Calculated properties

LDA gives orthorhombic NbPtNi (Imm2, orthorhombic) (remark: without LO-TO splitting) a top optical phonon of 231 cm-1.

SevenNet-0+D3(BJ) (machine-learned potential) predicts that RbBF4 (Cmcm) (remark: without LO-TO splitting) has a top optical phonon of 1010 cm-1.

PBEsol gives CsCl-type SiRu (Pm-3m) (remark: without LO-TO splitting) a top optical phonon of 242 cm-1.

CHGNet 0.3.0 (machine-learned potential) predicts that B2 ScRu (Pm-3m, cubic) (remark: without LO-TO splitting) has a top optical phonon of 96 cm-1.

MACE-MPA-0 (machine-learned potential) gives SrBaZr2O6 (Fm-3m) (remark: without LO-TO splitting) a top optical phonon of 780 cm-1.

PET-OMAD-S (machine-learned potential) gives rhombohedral MgSnN2 (magnesium tin nitride) (R3m, rhombohedral) (at 5 GPa) (remark: without LO-TO splitting) a top optical phonon of 684 cm-1.

rigid-ion Morse (force field) gives Sn3Si2GeO12 (P2) (remark: without LO-TO splitting) a top optical phonon of 990 cm-1.

PBE gives rhombohedral RbLuSe2 (R-3m, rhombohedral) (under uniaxial strain of -1.5% in the [0001] direction) (remark: without LO-TO splitting) a top optical phonon of 167 cm-1.